* tetragonal CsLiSe (space group P4/nmm): LDA bulk modulus 25 GPa
* tetragonal ScBiV₂O₈ (space group I4̄m2): mBJ mean electron effective mass 1.79 m_e
* hexagonal CdSc₄C₂S (space group P6̄m2): PET-OMat-S (machine-learned potential) lowest optical phonon at the zone centre (negative if imaginary) 54.55 cm⁻¹
* monoclinic Sr₂YAlAg₂Se₆ (space group Cm): r2SCAN (remark: without LO-TO splitting) highest zone-center phonon frequency 269 cm-1
* In2AlAs3 (space group P63mc): HSE06 calculated band gap 1.0 eV
* trigonal Zr₂TiHfN₄ (space group P3m1): HSE06 volume 11 Å³/atom
* tetragonal Si₄C₃Ge (space group I4̄2m), +0.8% uniaxial strain along [001]: r2SCAN lattice constant a 4.655 Å, lattice constant c 9.300 Å, density 3.642 g/cm³, mean distance to the nearest neighbour 1.971 Å, shortest distance from Ge to its first shell of neighbours 2.240 Å, longest distance from Ge to its first shell of neighbours 2.240 Å
* orthorhombic HfZrTa₂N₂ (space group Imma): PBEsol longitudinal speed of sound in a polycrystal 5.386 km/s, transverse speed of sound in a polycrystal 2.872 km/s, elastic Debye temperature 396.3 K
* monoclinic HfAg₂In (space group P2/m): BEEF-vdW density of states within about 0.2 eV of the Fermi level 0.492 states/eV per atom, mean Fermi velocity 5.063 10⁵ m/s
* trigonal SnZr₂S₃Se₃ (space group P3m1): HSE06+D3(BJ) volume 23 Å³/atom
* Ga3AlAsSb3 (space group Pmm2): PBEsol lowest optical phonon at the zone centre (negative if imaginary) 51.03 cm⁻¹, mean lattice thermal conductivity at 300 K 20.41 W/(m K), mean lattice thermal conductivity at 300 K with a single isotope of each element 20.73 W/(m K)
* Sn2TiSe6 (space group R-3): r2SCAN+D3(BJ) volume 25 Å³/atom
* tetragonal Li₂CdI₄ (space group P4̄2m), +2.4% biaxial strain in the (001) plane, other dimensions held: r2SCAN+D3(BJ)-ATM energy relative to the unstrained cell 3.421 meV/atom, mean in-plane stress, positive in tension 0.593 GPa
* orthorhombic TaPd₂ (space group Immm): optPBE-vdW lowest optical phonon at the zone centre (negative if imaginary) 112.8 cm⁻¹
* Au2AgCoIn2 (space group C2): PBEsol (remark: not the ground state) calculated band gap 0.0 eV
* Ca2Co4B4ON (space group Cmmm), -2.4% uniaxial strain along [100]: r2SCAN lowest optical phonon at the zone centre (negative if imaginary) 178.8 cm⁻¹